{"formula": "single niobium atom on the (111) face of aluminum", "xc": "transition-state theory on r2SCAN+rVV10", "remark": "this method missed its lab check on barriers; functionals disagree on its spin; the prefactor is assumed, and may be tenfold off", "exchange frequency per pathway with a surface atom at 25 °C [s⁻¹]": 4.9, "exchange frequency per pathway with a surface atom at 100 °C [s⁻¹]": 1100, "exchange frequency per pathway with a surface atom at 250 °C [s⁻¹]": 530000, "exchange frequency per pathway with a surface atom at 400 °C [s⁻¹]": 1.6e+07}